Formula  Symmetry  Case  Method  Remark  Result  observed
C6H8O5  P2/c  under 3 GPa  RS-DDH  -  theoretical smallest direct gap 5.662 eV  -
In4NPAs2  P3m1  -  HSE06  -  density of states within about 0.2 eV of the Fermi level 0.049 states/eV per atom  -
orthorhombic lead(II) oxide  -  -1% axial strain in the [010] direction  optB88-vdW  -  theoretical band gap 1.82 eV  unstrained PbO (massicot, Pbcm): band gap 2.8 eV
WHg2MgN4  I-42m  -  PBEsol  doubtful: the gap is so narrow that the bands may be inverted  mean electron mass 0.36 m_e  -